According to SevenNet-l3i5 (machine-learned potential), MoCo3Ni4 (No. 139) has a shear modulus (Hill average) of 92.94 GPa, a Young's modulus (Hill average) of 247.7 GPa, an elastic constant C11 of 319.2 GPa, an elastic constant C12 of 219.6 GPa, an elastic constant C13 of 201.5 GPa and an elastic constant C33 of 337.7 GPa.